First-principles data

CoPtNi2Si4 (space group Amm2), Amm2 order with 50% unlike pairs / SG4 / density of states within about 0.4 eV of the Fermi level 0.368 states/eV per atom / energy relative to the I4mm order with 100% unlike pairs -18.73 meV/atom
Zr2Ti2Ru3N7 (space group R3m), -1% biaxial strain in the (0001) plane / DFT-HSE06 / density of states within about 0.4 eV of the Fermi level 0.132 states/eV per atom / energy relative to the unstrained cell 4.244 meV/atom / mean in-plane stress, positive in tension -6.564 GPa
Ti5Se6Te4 (space group P-3m1) / rVV10 / density of states within about 0.4 eV of the Fermi level 0.527 states/eV per atom / shear modulus (Hill average) 19.38 GPa / Young's modulus (Hill average) 49.01 GPa / elastic constant C11 89.28 GPa / elastic constant C12 24.40 GPa / elastic constant C13 18.00 GPa
BaCaPb4 (space group Pnma) / HISS+SOC / density of states within about 0.4 eV of the Fermi level 0.398 states/eV per atom
Y5ScIr3Pd3 (space group Imm2) / DFT-r2SCAN / density of states within about 0.4 eV of the Fermi level 0.471 states/eV per atom
Pt5SSe4Te5 (space group P3m1) / DFT (LDA) / density of states within about 0.4 eV of the Fermi level 0.389 states/eV per atom
PdTa2O6 (space group P42/mnm), on the lattice of NiTa2O6 / DFT-r2SCAN (remark: doubtful: a missing or small moment may come from starting with too little spin, or none) / density of states within about 0.4 eV of the Fermi level 0.454 states/eV per atom
MgTa5O12 (space group C2) / DFT-PBEsol / density of states within about 0.4 eV of the Fermi level 0.180 states/eV per atom
Sn2AsTeSe3 (space group C2), in the unit cell of Sn2SbTeSe3 / vdW-DF-C09 / density of states within about 0.4 eV of the Fermi level 0.369 states/eV per atom
Lu2Co3NiSi4 (space group C222) / r2SCAN+rVV10 / density of states within about 0.4 eV of the Fermi level 0.565 states/eV per atom
W3MoCu2Al10 (space group P4/mmm) / TM (remark: doubtful: the average over energy may be far from the value at the Fermi level itself, and can even change the other way) / density of states within about 0.4 eV of the Fermi level 0.160 states/eV per atom
ZrSi5C3Ge3 (space group P3m1) / DFT-PBEsol (remark: doubtful) / density of states within about 0.4 eV of the Fermi level 0.360 states/eV per atom
HfZr3STe7 (space group P3m1), -0.8% biaxial strain in the (0001) plane / rev-vdW-DF2 / density of states within about 0.4 eV of the Fermi level 0.347 states/eV per atom / energy relative to the unstrained cell 0.932 meV/atom / mean in-plane stress, positive in tension -0.624 GPa
C6H3I2NTe3 (space group P-1) / optB88-vdW / density of states within about 0.4 eV of the Fermi level 0.123 states/eV per atom
CaAg5AlGa (space group Cmcm) / r2SCAN-L / density of states within about 0.4 eV of the Fermi level 0.321 states/eV per atom
Ru2PdNi3GeSi2 (space group Ama2) / SOGGA / density of states within about 0.4 eV of the Fermi level 0.617 states/eV per atom